Simulation summary

At the r²SCAN+rVV10 level, SiBr4 adsorbed on bare α-Al2O3(0001) (coverage 0.73 per nm², intact) (remark: at best metastable, as a reacted form is lower in r2SCAN+rVV10) shows a d_min(Br_ads-Al_surf) of 2.91 Å and a largest change in Br–Si bond distance upon adsorption of 0.015 Å.